First-principles data

KAuGe₂ [#123] / DFT-r2SCAN / hole mass (harmonic mean over directions): 0.468 m_e
LaScO₂Te [#107] / SCAN+rVV10 / hole mass (harmonic mean over directions): 0.487 m_e
Ca₂Bi₂O₇ [#12] / DFT-r2SCAN (remark: doubtful) / hole mass (harmonic mean over directions): 2.630 m_e
MgAg₂SiTe₄ [#82] / AM05 / hole mass (harmonic mean over directions): 0.266 m_e
NaIrS₂ [#160] / MVS / hole mass (harmonic mean over directions): 1.183 m_e
MnGe2SeTe2 [P3m1] / DFT-HSE06 (remark: not the ground state; doubtful: the gap is so narrow that the bands may be inverted) / hole mass (harmonic mean over directions): 0.647 m_e
Zn2AsI [I-42d] / DFT-PBEsol / hole mass (harmonic mean over directions): 0.231 m_e / shear modulus (Hill average): 18.34 GPa / Young's modulus (Hill average): 47.94 GPa / elastic constant C11: 55.12 GPa / elastic constant C12: 32.66 GPa / elastic constant C13: 33.50 GPa
La₄S₂TeSeH₄ [#12] / DFT (LDA) / hole mass (harmonic mean over directions): 0.547 m_e / energy of mixing from La2SSeH2 and La2STeH2 in the P-3m1 structure: 11.84 meV/atom
BeMg₃STe₃ [#160] / DFT-PBEsol / hole mass (harmonic mean over directions): 0.522 m_e / shear modulus (Hill average): 16.97 GPa / Young's modulus (Hill average): 45.29 GPa / elastic constant C11: 72.66 GPa / elastic constant C12: 38.02 GPa
Mg3ZnO2S2 [Pmm2] / DFT (LDA) (remark: doubtful) / hole mass (harmonic mean over directions): 0.514 m_e
LiGaSSe [#24] / r2SCAN+SOC / hole mass (harmonic mean over directions): 0.559 m_e
MgHgZn2TeSe3 [Cm] / DFT-HSE06 / hole mass (harmonic mean over directions): 0.301 m_e / shear modulus (Hill average): 20.78 GPa / Young's modulus (Hill average): 54.94 GPa / highest zone-centre vibration of the computed cell: 293.7 cm⁻¹ / energy of mixing from MgHgZn2Se4 and MgHgZn2Te4 in the I-42m structure: 10.26 meV/atom / Poisson's ratio (Hill average): 0.322
Zn5STe4 [Imm2] / DFT-PBEsol / hole mass (harmonic mean over directions): 0.359 m_e / shear modulus (Hill average): 25.69 GPa / Young's modulus (Hill average): 66.51 GPa / Poisson's ratio (Hill average): 0.294 / longitudinal speed of sound in a polycrystal: 3.982 km/s
ZnGa₄As₄S [#160] / DFT (LDA) / hole mass (harmonic mean over directions): 0.102 m_e
Na2InGaS4 [I-4] / HLE17 / hole mass (harmonic mean over directions): 0.970 m_e
YIn₂GaN₄ [#156] / rev-vdW-DF2 / hole mass (harmonic mean over directions): 0.530 m_e
Tl₂SiCl₆ [#225] / WC / hole mass (harmonic mean over directions): 0.789 m_e / shear modulus (Hill average): 10.72 GPa / Young's modulus (Hill average): 27.47 GPa / elastic constant C11: 30.62 GPa / elastic constant C12: 16.15 GPa
AlWN3 [P21/m] / rev-vdW-DF2 (remark: doubtful) / hole mass (harmonic mean over directions): 1.104 m_e
NaICl₂ [#194] / DFT-r2SCAN / hole mass (harmonic mean over directions): 1.240 m_e
GeGaAsS [P3m1] / TM / hole mass (harmonic mean over directions): 0.354 m_e
Ba₂Zn₂O₂SeTe [#156] / r2SCAN+D3(BJ) / hole mass (harmonic mean over directions): 0.359 m_e
Fr₂KBiH₂F₄ [#139] / DFT-r2SCAN / hole mass (harmonic mean over directions): 0.990 m_e
Na₂In₂OSe₃ [#5] / DFT-r2SCAN (remark: doubtful) / hole mass (harmonic mean over directions): 0.666 m_e
Ba₂SrS₃ [#164] / WC / hole mass (harmonic mean over directions): 0.515 m_e